First-principles data

| Compound | Symmetry | System | Theory | Remark | Unstable stacking fault energy (also relaxed sideways) [mJ/m²] |
|---|---|---|---|---|---|
| germanium (Ge) | Fd-3m, no. 227 | 1/2[1-10](111) slip, shuffle set, 2% biaxial tensile strain in the slip plane | HSE06 on r²SCAN geometries | not checked against measurements | 1568 |